First-principles data

Crystal & Space group & Case & Theory & Remark & Specific surface energy [J m-2] \\
\hline
AgCuFe$_2$Te$_4$ (123) surface & I-4 & - & r2SCAN+rVV10 & may be polar & 0.43 \\
Cr$_3$N$_2$ (112) surface & I4/mmm & - & r2SCAN+rVV10 & - & 2.81 \\
AgCl$_{12}$Cs$_4$Sb$_2$ (211) surface & P4/mmm & - & r²SCAN & - & 0.20 \\
AgMoS$_4$Tl (310) surface & I-4 & - & r2SCAN+rVV10 & perhaps lowered by a distortion & 0.26 \\
Mn4Ni2Cu2N & I4/mmm & (101) surface & r²SCAN & perhaps lowered by a distortion & 1.74 \\
CuMn$_3$NaSe$_4$ (110) surface & P-43m & - & r²SCAN & perhaps lowered by a distortion & 0.49 \\
LiFeP2O7 & P-1 & (011) surface & r2SCAN+U & - & 0.55 \\
GaGdMnO$_6$Sr (11-2) surface & P2$_1$ & - & r2SCAN+U & - & 1.43 \\
La$_2$MoO$_6$ (031) surface & Ccce & - & r²SCAN & - & 0.77 \\
In$_2$Se$_3$Tl$_2$ (101) surface & P2$_1$/c & - & r2SCAN+rVV10 & perhaps lowered by a distortion & 0.50 \\
C$_5$Cr$_{12}$Ti$_{12}$ (110) surface & F-43m & - & r²SCAN & - & 2.24 \\
Ca9Nb7O24 & R-3 & (01-12) surface & GGA-PBEsol & - & 1.24 \\
Ca5Cr3O13 & P63/m & (10-11) surface & r²SCAN & - & 0.64 \\
AlFe$_8$Hf$_2$Ta (112) surface & P-4m2 & - & r²SCAN & - & 2.57 \\
calcium metasilicate (11-1) surface & C2/c & - & r²SCAN & perhaps lowered by a distortion & 0.76 \\
V2O5 & Cmm2 & (112) surface & r²SCAN & may be polar & 0.52 \\
CuN$_3$Zr$_2$ (10-14) surface & R-3m & - & r²SCAN & - & 1.32 \\
CaGeMnO$_6$Sr (111) surface & Pc & - & r²SCAN & - & 1.28 \\
HLi$_2$Mn$_2$N$_6$YZr$_2$ (001) surface & Cm & - & r²SCAN & may be polar & 1.03 \\
TiTa2W2B4C3 & P-6m2 & (20-25) surface & r²SCAN & - & 3.37 \\
Mn$_3$Nb$_2$Si (10-11) surface & P6$_3$/mmc & - & r²SCAN & - & 2.45 \\
ZrTi2Mn3 & R3m & (12-32) surface & r²SCAN & - & 1.95 \\
In$_3$Pt (011) surface & Immm & - & r²SCAN & - & 0.76 \\
Cs2V2Te2S & Cmmm & (010) surface & r2SCAN+rVV10 & - & 0.15 \\